DFT results

When uncharged 180° DW, SnS-type monolayer GeSe (at +2% strain along the armchair axis with the other axis held, started on a row with an upper metal, two walls per 10 cells) is calculated with LDA (remark: not checked against measurements; the wall may be at a saddle, and functionals differ widely), the domain wall energy (negative if stripe domains are favored) is 45.70 meV/Å, the maximum-slope wall width between rows is 9.5 Å and the ratio of the peak polar displacement between domain walls to that of the monodomain layer is 0.93.